First-principles data

compound & case & method & remark & molecular adsorption energy (negative if bound) [eV] \\
\hline
a-SiO2 with an OH site density of 4.1 sites/nm² & bis(cyclopentadienyl)dimethylhafnium adsorbed on a full inhibitor layer of bis(dimethylamino)dimethylsilane (bound by SiMe2(NMe2)2 + H* → SiC4H12N* + C2H7N; 2.1 per nm²), less one molecule per cell,, 1.45 nm² cell & r²SCAN+rVV10 & not checked against measurements; one patch of a glass that a learned potential made; the reference layer relaxed to a lower form; the slab has a lower form & -0.82 \\